Computed values

Task: estimate the PBEsol result for RuCuAl4 (P4/mmm) (ε_biax = -1.5% in the (110) plane).
Answer: relative change in the (110) interplanar spacing 1.573 %

Task: estimate the PBEsol result for ordered Ba0.5Sr0.5HfO3 (P4/mmm) (ε_biax = +1% in the (110) plane).
Answer: relative change in the (110) interplanar spacing -0.668 %

Q: What does PBEsol give for niobium arsenide (I41md) (ε_biax = +1% in the (110) plane)?
A: The relative change in the (110) interplanar spacing is -0.396 %.

Task: estimate the PBEsol result for NiSi3P4 (I-42m) (ε_biax = +1.5% in the (110) plane).
Answer: relative change in the (110) interplanar spacing -0.913 %

Task: estimate the r2SCAN result for SnSi2 (I-4m2) (ε_biax = -1.6% in the (110) plane).
Answer: relative change in the (110) interplanar spacing 1.280 %

Task: estimate the PBE result for niobium phosphide (I41md) (ε_biax = +3% in the (110) plane).
Answer: relative change in the (110) interplanar spacing -1.215 %

Task: estimate the PBE result for Sr2RuNbO6 (P4/mmm) (ε_biax = -1.6% in the (110) plane).
Answer: relative change in the (110) interplanar spacing 1.313 %

Q: What does PBE give for InGaPAs (P-4m2) (-1.2% biaxial strain in the (110) plane)?
A: The relative change in the (110) interplanar spacing is 1.139 %.